Calculated properties

Q: What does DFT-r2SCAN give for C₄MoSiTi₂ (P3m1, trigonal)?
A: The lattice constant a is 3.229 Å and the c-axis length is 21.82 Å.

Task: estimate the PBEsol+DMFT result for Li substituting for Ni in FeNi2 (P-3m1) (1 in 18).
Answer: largest paramagnetic-state d-shell local moment at long times 1.981 Bohr magnetons and largest instantaneous d-shell moment m_inst 2.451 Bohr magnetons

Q: What does DFT-r2SCAN give for the (100) facet of Mo₂RuNi intermetallic (I4/mmm, tetragonal) (3.8-Å-thick slab)?
A: The average distance from each atom to its closest neighbor is 2.474 Å, the film thickness measured between the outermost atomic centers is 1.721 Å and the minimum nearest-neighbour distance is 2.469 Å.

Task: estimate the DFT-PBEsol result for LaPtGaN (lanthanum platinum gallium nitride) (P4/nmm, tetragonal).
Answer: DOS near E_F (about ±0.4 eV) 0.342 states/eV per atom